Q: What does r²SCAN+D3(BJ) give for C6H8O4 (P1) (+2.4% biaxial strain in the (010) plane) (remark: doubtful)?
A: The mh* (harmonic average over directions) is 4.696 m₀.

Q: What does vdW-DF2 give for triclinic C20H16Br2 (P-1)?
A: The mh* (harmonic average over directions) is 4.792 m₀.

Task: estimate the vdW-DF-cx result for orthorhombic C5H10CdN4O4S2 (P212121) (remark: doubtful).
Answer: mh* (harmonic average over directions) 5.875 m₀

Task: estimate the PBEsol result for Zn4SSe2Te (R3m).
Answer: mh* (harmonic average over directions) 0.225 m₀

Task: estimate the mBEEF result for orthorhombic PbHg2STe2 (Imm2).
Answer: mh* (harmonic average over directions) 0.711 m₀

Task: estimate the PBEsol result for Nb2MoO8 (Cmm2) (+3% biaxial strain in the (001) plane, other dimensions held).
Answer: mh* (harmonic average over directions) 2.524 m₀ and mean in-plane stress σ∥ (positive = tensile) 13.59 GPa

Q: What does PBEsol give for rhombohedral InSbF6 (R-3) (lattice fixed to that of InAsF6) (remark: doubtful)?
A: The mh* (harmonic average over directions) is 4.234 m₀.

Task: estimate the LDA result for monoclinic C7H6As2 (P21) (remark: doubtful).
Answer: mh* (harmonic average over directions) 2.794 m₀